Simulation summary

BeZnS2 (space group P-4m2) was studied in PBEsol, where its highest zone-centre vibration of the computed cell equals 565.7 cm⁻¹ and its energy of mixing from ZnS and BeS in the F-43m structure equals 29.45 meV/atom. LuScS2BrCl (space group Pmm2) was studied in HSE06+D3, where its highest zone-centre vibration of the computed cell equals 356.0 cm⁻¹ and its energy of mixing from LuScS2Br2 and LuScS2Cl2 in the Pmm2 structure equals 4.360 meV/atom.